First-principles data

r²SCAN+rVV10 run on LiTlNpBr5 [C2/c] finished: effective density of states at the valence band edge at room temperature = 2.6e+20 cm^-3, separation of the two highest valence bands in the VBM spin channel = 0.01 eV, energy spacing ΔE between the α- and β-spin valence-band tops = 1.67 eV
r²SCAN+rVV10 run on C₃₂H₃₀CoN₂O₁₀ [P-1] finished: effective density of states at the valence band edge at room temperature = 4e+20 cm^-3, separation of the two highest valence bands in the VBM spin channel = 0.02 eV, energy spacing ΔE between the α- and β-spin valence-band tops = 0.54 eV
DFT (r2SCAN) run on KRhIO6 [P312] finished: effective density of states at the valence band edge at room temperature = 1.3e+20 cm^-3, separation of the two highest valence bands in the VBM spin channel = 0.31 eV, energy spacing ΔE between the α- and β-spin valence-band tops = 0.22 eV
r²SCAN+U+rVV10 run on MoCoKCl₆ [C2] finished: effective density of states at the valence band edge at room temperature = 7.4e+19 cm^-3, separation of the two highest valence bands in the VBM spin channel = 0.08 eV, energy spacing ΔE between the α- and β-spin valence-band tops = 0.63 eV
r²SCAN+U run on LiFeVP₄O₁₄ [P1] finished: effective density of states at the valence band edge at room temperature = 7.7e+20 cm^-3, separation of the two highest valence bands in the VBM spin channel = 0.47 eV, energy spacing ΔE between the α- and β-spin valence-band tops = 0.55 eV
r²SCAN+U run on CaMnTiP₃O₁₂ [Cc] finished: effective density of states at the valence band edge at room temperature = 5.1e+19 cm^-3, separation of the two highest valence bands in the VBM spin channel = 0.43 eV, energy spacing ΔE between the α- and β-spin valence-band tops = 0.93 eV
DFT (r2SCAN) run on LiCu₂BP₂O₁₀H₂ [C2/c] finished: effective density of states at the valence band edge at room temperature = 1.7e+20 cm^-3, separation of the two highest valence bands in the VBM spin channel = 0.00 eV, energy spacing ΔE between the α- and β-spin valence-band tops = 0.29 eV
r²SCAN+rVV10 run on TiPu₂Tl₃Te₆ [C2/m] finished: effective density of states at the valence band edge at room temperature = 4e+18 cm^-3, separation of the two highest valence bands in the VBM spin channel = 0.17 eV, energy spacing ΔE between the α- and β-spin valence-band tops = 0.10 eV
DFT (r2SCAN) run on BaCu(SeO3)2 [Pmn21] finished: effective density of states at the valence band edge at room temperature = 2.5e+20 cm^-3, separation of the two highest valence bands in the VBM spin channel = 0.00 eV, energy spacing ΔE between the α- and β-spin valence-band tops = 0.11 eV
r²SCAN+U run on In₂Mn₃Sb₃O₁₄ [C2/m] finished: effective density of states at the valence band edge at room temperature = 6.2e+19 cm^-3, separation of the two highest valence bands in the VBM spin channel = 0.57 eV, energy spacing ΔE between the α- and β-spin valence-band tops = 0.45 eV
DFT (r2SCAN) run on Pu₃GaRb₂O₁₂ [C2/m] finished: effective density of states at the valence band edge at room temperature = 7.9e+20 cm^-3, separation of the two highest valence bands in the VBM spin channel = 0.00 eV, energy spacing ΔE between the α- and β-spin valence-band tops = 0.71 eV
DFT (r2SCAN) run on Mo₂YbNaO₈ [I-4] finished: effective density of states at the valence band edge at room temperature = 1.8e+20 cm^-3, separation of the two highest valence bands in the VBM spin channel = 0.00 eV, energy spacing ΔE between the α- and β-spin valence-band tops = 0.06 eV
DFT (r2SCAN) run on EuK₂IO₆ [Fm-3m] finished: effective density of states at the valence band edge at room temperature = 2e+20 cm^-3, separation of the two highest valence bands in the VBM spin channel = 0.00 eV, energy spacing ΔE between the α- and β-spin valence-band tops = 0.13 eV
DFT (r2SCAN) run on MnRb₃H₈ [P6₃mc] finished: effective density of states at the valence band edge at room temperature = 7.4e+20 cm^-3, separation of the two highest valence bands in the VBM spin channel = 0.48 eV, energy spacing ΔE between the α- and β-spin valence-band tops = 0.00 eV
r²SCAN+U run on FeMn₃O₈ [P6₃mc] finished: effective density of states at the valence band edge at room temperature = 1e+21 cm^-3, separation of the two highest valence bands in the VBM spin channel = 0.05 eV, energy spacing ΔE between the α- and β-spin valence-band tops = 0.22 eV
r²SCAN+rVV10 run on PbYbBr4 [P2/m] finished: effective density of states at the valence band edge at room temperature = 6.6e+21 cm^-3, energy spacing of the two uppermost valence bands = 0.00 eV